When Al(CH3) adsorbed on Al/Cu-terminated θ-CuAl2(101) is calculated with rev-vdW-DF2, the net charge of the adsorbed species by Bader analysis is 0.45 e, the adsorption-induced work function shift Δφ for a surface area of 1.41 nm² per adsorbate is -0.07 eV and the harmonic ν_max of the adsorbate is 3019 1/cm. We ran DD-PBE0 on r2SCAN geometries on interstitially incorporated Ta in amorphous Si3N4 (averaged over the lowest-energy site in each cell) (remark: not checked against measurements; a learned potential made the glass; the guest binds to a flaw of the glass in some cells) and found that its ε(4+/3+) − Ev is 0.81 eV, its ε(3+/2+) − Ev is 1.47 eV and its ε(2+/+) − Ev is 2.00 eV. We ran r2SCAN+rVV10//rev-vdW-DF2 on MoOCl4(ads) on NH-precovered Mo(321) with a NH areal density of 10.8 × 10^14 cm⁻² (surface cell area 1.11 nm²) (remark: the same calculation in rev-vdW-DF2 missed its lab check on clean surfaces; the layer rearranges into a higher form than its reference, and a lower one may exist; a pose with a barely broken bond is lower; an adsorbed state may be short-lived; it may split as it lands) and found that its E_ads − E_ads(clean surface), positive if weaker is 2.96 eV. When the intermediate in the aqueous cleavage of the Si-N bond of SiH(OH)2-NHSiH3 (a cluster model of silicon nitride) by HF with HCl (3 further explicit waters, etchant at 1 mol/L, its parts already together, associative path; at this point: adduct) is calculated with B3LYP-D4/C-PCM, the internuclear distance of the scissile Si–N bond to the leaving group is 2.069 Å, the length of the new Si-F bond is 1.692 Å and the angle between the newly bound group and the leaving group at the reaction center is 176 degrees. We ran HISS on near-interfacial In_i defect in an a-Al2O3/a-InGa3Zn2O8 stack (2.8 Å into the amorphous InGa3Zn2O8 from interface 1, bonded to 6 O at charge +3, bonded to 1 Ga + 3 O at charge +1) (remark: one site in one model; includes a wider rearrangement of the stack; not converged with the cell's size; the same calculation in HSE06 missed its lab check) and found that its spacing of the (q/q−1) and (q+1/q) charge transition levels, U_eff = ε(q/q−1) − ε(q+1/q), at q = +2 is -0.58 eV. When H at an interstitial site in amorphous In-Ge oxide (In:Ge = 5:1 at. ratio) (charge state -1, H bonded to Ge (1.51 Å), closest O 2.22 Å away from H) is calculated with r²SCAN (remark: a learned potential made the glass; this method's wavenumbers just missed their lab check), the maximum harmonic vibrational wavenumber of H is 2157 1/cm and the Bader atomic charge of H is -0.30 e. We ran ωB97M-V//ωB97X-D3(BJ) on the gas-phase dissociation SbCl2(OiPr)⁺ → SbCl(OiPr) + Cl⁺ (remark: not checked against measurements; the ion is at best metastable) and found that its dissociation energy at 0 K is 7.03 eV. We ran r2SCAN with semicore states on an O atom (bonded to 1 In and 3 Zn at 1.91 to 2.06 Å) in a-In–Ga–Zn–O with cation ratio In:Ga:Zn = 5:1:6 (quenched sample no. 5, free of defects) (remark: such values missed their lab check; a learned potential made the glass) and found that its ¹⁷O quadrupolar coupling constant C_Q is -2.13 MHz. When the elementary step H2O2_ad → 2 OH_ad on Rh(111) with an O precoverage of 11.9 × 10¹⁴ atoms/cm² (surface cell area 1.01 nm²) is calculated with RPBE//rev-vdW-DF2 (remark: any barrier to entering the layer is left out), the transition-state energy relative to the gas-phase reactant is 0.42 eV. We ran RPBE on rescaled r2SCAN geometries on O trapped at a vacancy of C in vanadium aluminum carbide [P6_3/mmc, #194] (O at a site neighboring 6 V) (remark: not checked against measurements) and found that its vacancy trapping energy of interstitial oxygen neglecting zero-point energy (positive when trapping is favorable) is 1.15 eV and its energy released when the vacancy captures an interstitial O atom (positive if exothermic, with r²SCAN zero-point correction) is 1.15 eV. When the reaction C2H4* → 2 CH2* on Si-terminated PtSi(011) (axes b < a < c) precovered with 15.8 Si per nm² (surface cell area 1.58 nm²) is calculated with RPBE//rev-vdW-DF2 (remark: the surface itself rearranges; the layer rearranges into a higher form than its reference, and a lower one may exist; the barrier may be too high, as the path starts above the reactants' lowest state; the search may have missed a lower arrangement of the layer), the reaction barrier measured from the adsorbed reactant is 2.36 eV. When oxygen vacancy in amorphous indium–zinc oxide (In:Zn atomic ratio 1:5) (sample #5, 150 atoms) is calculated with HISS + transition-state theory with r2SCAN prefactors (remark: a learned potential made the glass; not checked against measurements), the log D0 (base 10, D0 in cm²/s) from the Arrhenius relation D = D0 exp(-Ea/kT), q = +2, 100 to 400 °C is -0.6. When the K_{Al} defect in wurtzite aluminum nitride [P6_3mc, #186] (charge +1, spin 3/2, about C3v symmetry, nucleus: Al with 4 N at 1.86 to 1.89 Å, 1.89 Å from the atom with the most spin, mean of 6 alike) is calculated with PBEsol on HSE06 geometries (remark: a state with opposed spins is lower; the ground state is unsure; the sign means little, as η is near 1), the ²⁷Al nuclear quadrupole coupling constant (NQCC) is 3.61 MHz. We ran HSE06 ΔSCF on r2SCAN+rVV10 geometries on an I atom (bonded to Si) of intact adsorbed SiH2I2 on clean p(2×2)-reconstructed Si0.5Ge0.5(100) surface with asymmetric dimers (at a coverage of 0.82/nm²) (remark: not checked against measurements; one random arrangement of the alloy; at best metastable, as a reacted form is lower; less sure, as electrons probably drifted into a level that the hole pulls down) and found that its I 3d5/2 core-electron binding energy shift (ΔCEBE) relative to I bound to Si in an isolated SiH2I2 molecule is -0.94 eV. We ran ωB97M-V/SMD//B3LYP-D4 on the first transition state in the aqueous oxidation of the Si-Ge bond of SiH(OH)2-GeH3 (a cluster model of SiGe) by H2O2 with F⁻ (3 further explicit waters, etchant at 1 mol/L, its parts already together, multistep oxidation; at this point: Si-F forms) and found that its Si-Ge Wiberg bond order (bond to the leaving group) is 0.91, its IAO charge on the central Si atom is 1.26 e, its leaving-germanium IAO charge is 0.15 e and its WBI of the forming Si–F bond is 0.17. We ran LDA on r2SCAN+rVV10 geometries on a ferroelectric Pca2_1 ZrO2(001) film sandwiched between Ti-terminated TiN(111) electrodes under short-circuit conditions (8 cation planes thick, rock-salt TiN strained to fit the film, abrupt single-domain model, polarization counted from cubic fluorite, with 1/2 F added for each outermost cation at its top interface, polarized away from the top interface) (remark: the same calculation in HSE06 missed its lab check; a band edge is near the Fermi level in r2SCAN+rVV10, so carriers may spill into the film; electrons in the film probably pin an interface's barrier) and found that its n-type Schottky barrier with polarisation pointing away from the interface is 0.61 eV, its electron Schottky barrier height with polarization pointing toward the interface is 0.26 eV, its depth of the valence-band maximum below the electrode Fermi level (P away from the interface) is 3.22 eV and its hole barrier height for polarization directed toward the interface is 3.57 eV. When the first transition state in the aqueous oxidation of the Ge-Si bond of Ge(OH)3-SiH3 (a cluster model of SiGe) by peracetic acid with HF (3 further explicit waters, etchant at 1 mol/L, its parts already together, multistep oxidation; at this point: Ge-F forms) is calculated with B3LYP-D4/C-PCM, the internuclear distance of the scissile Ge–Si bond to the leaving group is 2.378 Å, the magnitude of the unstable-mode frequency is 68 1/cm, the Ge···F distance for the bond being formed is 2.415 Å and the bond angle between the attacking and departing groups is 73 degrees. When Zn_{Ga}-Zr_{Ga} in beta-gallium oxide [C2/m, #12] (charge +1, spin 1/2, on the Ga site with 4 O at a mean 1.84 Å and the Ga site with 6 O at a mean 2.00 Å, about C1 symmetry, nucleus: Ga with 6 O at 1.92 to 2.06 Å, 2.02 Å from the atom with the most spin) is calculated with PBEsol on HSE06 geometries (remark: the sign means little, as η is near 1), the ⁶⁹Ga nuclear quadrupole coupling eQV_zz/h is -8.14 MHz. We ran rev-vdW-DF2 on H at a subsurface interstitial site of the Si/Ti-terminated Ti5Si3(0001) surface (hydrogen overlayer of 10.4 atoms/nm² (5 per cell), most loosely bound atom at its most stable interstitial site within a depth of 2.15 Å, others left adsorbed) (remark: this method missed its lab check on pure metals) and found that its energy relative to the adsorbed state H* is -0.45 eV. When an O vacancy with 2 Al in place of 2 Hf beside it (charge -2; 1.3 Å into the monoclinic HfO2 from the interface; nearest its centre are Al at 1.2 Å, Al at 1.6 Å and O at 2.4 Å) in a stack of (001)-oriented monoclinic HfO2 on amorphous SiO2 is calculated with PBEsol on HSE06 geometries (remark: atoms' shifts narrowly missed their lab check; one small model of the interface; includes a wider rearrangement of the stack), the defect-induced initial-state O 1s binding-energy shift for one atom 2.4 Å from the defect center (lower-valued of 2 site types at that distance) is -0.77 eV, the initial-state O 1s core-level shift (CLS) in binding energy due to the defect for a single atom at 2.4 Å from its centre (higher in value of 2 inequivalent sites there) is -0.70 eV, the initial-state O 1s binding energy shift due to the defect, for a single atom 2.5 Å from the defect centre is -0.45 eV, the defect-induced initial-state O 1s binding-energy shift for one atom 2.6 Å from the defect center (lower-valued of 2 site types at that distance) is -0.74 eV, the initial-state O 1s core-level shift (CLS) in binding energy due to the defect for a single atom at 2.6 Å from its centre (higher in value of 2 inequivalent sites there) is -0.43 eV and the initial-state O 1s binding energy shift due to the defect, for a single atom 2.8 Å from the defect centre is -0.76 eV. When the Mg_{Mo} defect in molybdenum monocarbide [P-6m2, #187] (chemical potentials bounded by the elemental phases or spontaneous vacancy formation, competing compounds not considered) is calculated with RPBE on r2SCAN geometries (remark: not checked against measurements), the defect formation energy of dissolved Mg, Mo-rich chemical potentials, bulk Mg reference is 3.44 eV and the defect formation energy of dissolved Mg, C-rich chemical potentials, bulk Mg reference is 3.08 eV. We ran r²SCAN on C on O's site next to W on Hf's site in monoclinic HfO2 [P21/c] (charge 0, on the O site with 3 Hf at 2.04 to 2.14 Å) (remark: such values missed their lab check) and found that its initial-state O 1s BE shift vs. pristine bulk (one atom, 3.4 Å from defect center) is 0.02 eV and its initial-state O 1s BE shift vs. the perfect crystal (avg. of 3 atoms, 3.6 Å from defect center) is 0.03 eV. When (Zn, Ti) co-doped layered hexagonal Al0.67Sc0.33N with 8.33% Zn and 8.33% Ti on the cation sites, layers held flat (fully relaxed, single Al24Sc16Ti4Zn4N48 SQS) is calculated with r2SCAN+rVV10, the mean Bader net atomic charge on aluminum is 2.51 e, the mean Bader net atomic charge on scandium is 1.88 e, the mean Bader net atomic charge on titanium is 2.06 e, the mean Bader net atomic charge on zinc is 1.12 e and the mean Bader net atomic charge on nitrogen is -2.15 e. We ran DD-PBE0 on HSE06 geometries on Fe on Si's site in 3C-SiC [F-43m] (3C polytype, charge +2, spin 1, about Td symmetry, nucleus: Si with 4 C at 1.88 to 1.89 Å, 4.37 Å from the atom with the most spin, mean of 6 alike) (remark: may be spin-contaminated; the isotropic part lacks core polarization) and found that its isotropic part of the ²⁹Si hyperfine tensor is -0.60 MHz and its anisotropic part b of the silicon-29 hyperfine interaction (where A∥ = a + 2b) is -0.24 MHz.